DFT results

r2SCAN gives As-doped ZnO (P63mc, 6.25% of Zn sites substituted, 2.6×10²¹ cm⁻³) (periodic array of neutral dopants, at the undoped r2SCAN lattice, a competing form, site symmetry 3m) (remark: not checked against measurements) an energy relative to the preferred form with site symmetry m of 0.86 eV, a mean bond distance between the arsenic atom and its first neighbours of 1.997 Å, a shortest bond length around As of 1.888 Å, a largest first-shell As–neighbor separation of 2.034 Å and an off-centre displacement of arsenic of 0.20 Å.
r²SCAN+rVV10 gives 2H-WSe2 (P63/mmc) with F on 2.08% of the Se sites (6.7×10²⁰ cm⁻³) (bulk layered crystal, periodic array of neutral dopants, at the undoped r2SCAN+rVV10 lattice, a competing form, site symmetry 3m) (remark: not checked against measurements) an energy relative to the preferred form with site symmetry m of 0.24 eV, a mean bond distance between the fluorine atom and its first neighbours of 2.306 Å, an off-centre displacement of fluorine of 0.34 Å and a spin magnetic moment per dopant atom of 0.92 μ_B.
r2SCAN gives MgZnO2 in space group Pmc2₁ doped to 2.6×10²¹ cm⁻³ with Cl on the O sublattice (6.25% of sites) (ordered alloy, periodic array of neutral dopants, site beside 2 Mg and 2 Zn, at the undoped r2SCAN lattice, a competing form, moved to the site beside 2 Mg and 2 Zn, site symmetry m) (remark: not checked against measurements) an energy relative to the preferred form with site symmetry m of 0.21 eV, a mean bond distance between the chlorine atom and its first neighbours of 2.379 Å, a shortest bond length around Cl of 2.351 Å, a largest first-shell Cl–neighbor separation of 2.435 Å and an off-centre displacement of chlorine of 0.08 Å.